DFT results

HSE06 hybrid DFT run on Ba2AgAuAs2 (P-3m1) finished: E_form = -0.97 eV/atom
r2SCAN meta-GGA run on Li4Zn2Al4Si5 (I-4, tetragonal) finished: E_form = -0.16 eV/atom
r2SCAN meta-GGA run on KLiTe (F-43m, cubic) finished: E_form = -1.08 eV/atom
r2SCAN meta-GGA run on Be3P2 (P-3m1, trigonal) finished: E_form = -0.15 eV/atom
r2SCAN meta-GGA run on Sr2FeP2 (Ibam, orthorhombic) finished: E_form = -1.00 eV/atom
r2SCAN meta-GGA run on CrNiP2 (P21/m, monoclinic) finished: E_form = -0.47 eV/atom
r2SCAN+rVV10 run on CsLi3Cl4 (I-4m2, tetragonal) finished: E_form = -2.15 eV/atom
r2SCAN meta-GGA run on Na4Al3Ti3O12Cl (P1) finished: E_form = -2.87 eV/atom
r2SCAN meta-GGA run on EuBe3Al2O7 (Cm, monoclinic) finished: E_form = -3.08 eV/atom
r2SCAN meta-GGA run on CsKAu2S4 (P4/mnc, tetragonal) finished: E_form = -0.69 eV/atom
HSE06 hybrid DFT run on Li3Lu3Te2O12 (R3, rhombohedral) finished: E_form = -2.33 eV/atom
HSEsol run on LiCd2AlS4 (P-3m1, trigonal) finished: E_form = -0.99 eV/atom